First-principles data

Co₄FeGa (space group P3m1) | r2SCAN | area-weighted mean surface energy from the Wulff construction: 2.217 J/m^2 | flatness of the minimum-surface-energy crystal shape: 1.01 | elongation of the equilibrium crystal habit: 1 | sphericity Ψ of the equilibrium particle shape: 0.94 | formation energy of a 5-nanometer particle: 0.067 eV per atom
BCo₃LuNi (space group P6/mmm) | r2SCAN+rVV10 | area-weighted mean surface energy from the Wulff construction: 2.54 J/m^2 | percentage area of the main crystallographic form in the equilibrium habit: 35 % | flatness of the minimum-surface-energy crystal shape: 1 | elongation of the equilibrium crystal habit: 1.03 | sphericity Ψ of the equilibrium particle shape: 0.97 | formation energy of a 5-nanometer particle: -0.033 eV per atom
Sc5N4 (space group C2/m) | r2SCAN | area-weighted mean surface energy from the Wulff construction: 1.35 J/m^2 | percentage area of the main crystallographic form in the equilibrium habit: 67 % | flatness of the minimum-surface-energy crystal shape: 1.001 | elongation of the equilibrium crystal habit: 1.01 | sphericity Ψ of the equilibrium particle shape: 0.81 | formation energy of a 5-nanometer particle: -1.786 eV per atom
Ge₂O₆Zr (space group Pbcn) | r2SCAN | area-weighted mean surface energy from the Wulff construction: 1.32 J/m^2 | percentage area of the main crystallographic form in the equilibrium habit: 63 % | flatness of the minimum-surface-energy crystal shape: 1.05 | elongation of the equilibrium crystal habit: 1.02 | sphericity Ψ of the equilibrium particle shape: 0.927 | formation energy of a 5-nanometer particle: -2.333 eV per atom
S₄SnZn₂ (space group I-4) | r2SCAN+rVV10 | area-weighted mean surface energy from the Wulff construction: 0.73 J/m^2 | flatness of the minimum-surface-energy crystal shape: 1.081 | elongation of the equilibrium crystal habit: 1 | sphericity Ψ of the equilibrium particle shape: 0.94 | formation energy of a 5-nanometer particle: -0.600 eV per atom
AlC₂Ta₃ MAX phase | r2SCAN | area-weighted mean surface energy from the Wulff construction: 2.482 J/m^2 | percentage area of the main crystallographic form in the equilibrium habit: 43 % | flatness of the minimum-surface-energy crystal shape: 1 | elongation of the equilibrium crystal habit: 1.2 | sphericity Ψ of the equilibrium particle shape: 0.92 | formation energy of a 5-nanometer particle: -0.387 eV per atom
Co₅Ga₂Mn (space group P4/mmm) | r2SCAN | area-weighted mean surface energy from the Wulff construction: 2.17 J/m^2 | flatness of the minimum-surface-energy crystal shape: 1.01 | elongation of the equilibrium crystal habit: 1 | sphericity Ψ of the equilibrium particle shape: 0.96 | formation energy of a 5-nanometer particle: 0.003 eV per atom
Ga₃N₃OZn (space group Pmn2₁) | r2SCAN | area-weighted mean surface energy from the Wulff construction: 1.90 J/m^2 | flatness of the minimum-surface-energy crystal shape: 1 | formation energy of a 5-nanometer particle: -0.719 eV per atom
O₄Y₂ (space group C2/m) | r2SCAN | area-weighted mean surface energy from the Wulff construction: 1.023 J/m^2 | percentage area of the main crystallographic form in the equilibrium habit: 58 % | flatness of the minimum-surface-energy crystal shape: 1 | elongation of the equilibrium crystal habit: 1.14 | sphericity Ψ of the equilibrium particle shape: 0.84 | formation energy of a 5-nanometer particle: -3.113 eV per atom
Mn2NbS6 (space group C2/m) | r2SCAN+rVV10 | area-weighted mean surface energy from the Wulff construction: 0.34 J/m^2 | percentage area of the main crystallographic form in the equilibrium habit: 60 % | flatness of the minimum-surface-energy crystal shape: 3.09 | elongation of the equilibrium crystal habit: 1.015 | formation energy of a 5-nanometer particle: -0.812 eV per atom
SiVZr (space group I4/mmm) | r2SCAN | area-weighted mean surface energy from the Wulff construction: 2.159 J/m^2 | flatness of the minimum-surface-energy crystal shape: 1.12 | elongation of the equilibrium crystal habit: 1 | sphericity Ψ of the equilibrium particle shape: 0.93 | formation energy of a 5-nanometer particle: -0.509 eV per atom
thortveitite (scandium disilicate) (space group C2/m), face: (0 1 0) | r2SCAN | area-weighted mean surface energy from the Wulff construction: 1.20 J/m^2 | percentage area of the main crystallographic form in the equilibrium habit: 46 % | flatness of the minimum-surface-energy crystal shape: 1.34 | elongation of the equilibrium crystal habit: 1.117 | sphericity Ψ of the equilibrium particle shape: 0.89 | formation energy of a 5-nanometer particle: -3.325 eV per atom
Ca₂Cu₂Sn₃ (space group Cmcm) | r2SCAN | area-weighted mean surface energy from the Wulff construction: 0.70 J/m^2 | percentage area of the main crystallographic form in the equilibrium habit: 41 % | flatness of the minimum-surface-energy crystal shape: 1.037 | elongation of the equilibrium crystal habit: 1.04 | sphericity Ψ of the equilibrium particle shape: 0.94 | formation energy of a 5-nanometer particle: -0.286 eV per atom
sodium hexafluorochromate(III) (space group P2₁/c) | r2SCAN | area-weighted mean surface energy from the Wulff construction: 0.56 J/m^2 | percentage area of the main crystallographic form in the equilibrium habit: 23 % | flatness of the minimum-surface-energy crystal shape: 1.02 | elongation of the equilibrium crystal habit: 1.002 | sphericity Ψ of the equilibrium particle shape: 0.94 | formation energy of a 5-nanometer particle: -3.047 eV per atom
SnYZr (space group P4/nmm) | PBEsol | area-weighted mean surface energy from the Wulff construction: 1.16 J/m^2 | percentage area of the main crystallographic form in the equilibrium habit: 40 % | flatness of the minimum-surface-energy crystal shape: 1.66 | elongation of the equilibrium crystal habit: 1 | sphericity Ψ of the equilibrium particle shape: 0.88 | formation energy of a 5-nanometer particle: -0.422 eV per atom
Ca₃Ge₃Pd (space group C2/m) | r2SCAN+rVV10 | area-weighted mean surface energy from the Wulff construction: 0.962 J/m^2 | percentage area of the main crystallographic form in the equilibrium habit: 30 % | flatness of the minimum-surface-energy crystal shape: 1.14 | elongation of the equilibrium crystal habit: 1.2 | sphericity Ψ of the equilibrium particle shape: 0.91 | formation energy of a 5-nanometer particle: -0.629 eV per atom
GaTi₃Zn₂ (space group Cmmm) | PBEsol | area-weighted mean surface energy from the Wulff construction: 1.99 J/m^2 | flatness of the minimum-surface-energy crystal shape: 1 | elongation of the equilibrium crystal habit: 1.09 | sphericity Ψ of the equilibrium particle shape: 0.94 | formation energy of a 5-nanometer particle: -0.096 eV per atom
rock-salt YAs (space group Fm-3m) | r2SCAN | area-weighted mean surface energy from the Wulff construction: 0.742 J/m^2 | percentage area of the main crystallographic form in the equilibrium habit: 100 % | flatness of the minimum-surface-energy crystal shape: 1 | elongation of the equilibrium crystal habit: 1 | sphericity Ψ of the equilibrium particle shape: 0.81 | formation energy of a 5-nanometer particle: -1.646 eV per atom
CuGeHf (space group Pnma) | r2SCAN | area-weighted mean surface energy from the Wulff construction: 1.70 J/m^2 | percentage area of the main crystallographic form in the equilibrium habit: 30 % | flatness of the minimum-surface-energy crystal shape: 1.03 | elongation of the equilibrium crystal habit: 1.02 | sphericity Ψ of the equilibrium particle shape: 0.95 | formation energy of a 5-nanometer particle: -0.323 eV per atom
C₃NbTi₅ (space group C2/m) | r2SCAN | area-weighted mean surface energy from the Wulff construction: 2.18 J/m^2 | flatness of the minimum-surface-energy crystal shape: 1.01 | elongation of the equilibrium crystal habit: 1 | sphericity Ψ of the equilibrium particle shape: 0.89 | formation energy of a 5-nanometer particle: -0.456 eV per atom
Ga₂SnTe (space group I-42d) | LDA | area-weighted mean surface energy from the Wulff construction: 0.595 J/m^2 | percentage area of the main crystallographic form in the equilibrium habit: 43 % | flatness of the minimum-surface-energy crystal shape: 1 | elongation of the equilibrium crystal habit: 1.02 | sphericity Ψ of the equilibrium particle shape: 0.97 | formation energy of a 5-nanometer particle: 0.028 eV per atom
Fe₂Zn₅ (space group R-3m) | r2SCAN | area-weighted mean surface energy from the Wulff construction: 0.53 J/m^2 | percentage area of the main crystallographic form in the equilibrium habit: 61 % | flatness of the minimum-surface-energy crystal shape: 3.086 | elongation of the equilibrium crystal habit: 1 | sphericity Ψ of the equilibrium particle shape: 0.72 | formation energy of a 5-nanometer particle: 0.140 eV per atom
GaNTi₂ (space group P6₃/mmc) | PBEsol | area-weighted mean surface energy from the Wulff construction: 2.135 J/m^2 | percentage area of the main crystallographic form in the equilibrium habit: 44 % | flatness of the minimum-surface-energy crystal shape: 1 | elongation of the equilibrium crystal habit: 1.31 | sphericity Ψ of the equilibrium particle shape: 0.93 | formation energy of a 5-nanometer particle: -1.122 eV per atom
BMoNb (space group Cmcm), face: (0 1 0) | r2SCAN | area-weighted mean surface energy from the Wulff construction: 2.84 J/m^2 | percentage area of the main crystallographic form in the equilibrium habit: 38 % | flatness of the minimum-surface-energy crystal shape: 1.02 | elongation of the equilibrium crystal habit: 1.06 | sphericity Ψ of the equilibrium particle shape: 0.94 | formation energy of a 5-nanometer particle: -0.127 eV per atom